First-principles data

HSE06 run on O vacancy near the interface of monoclinic HfO2(001) on amorphous SiO2, 0.5 Å into the monoclinic HfO2 from interface 2, at a site bonded to 2 Hf + 1 Si (remark: one site in one model; this method missed its lab check) finished: isotropic Hf-177 hyperfine coupling of the atom with the most spin (charge state -1) = 30.9 MHz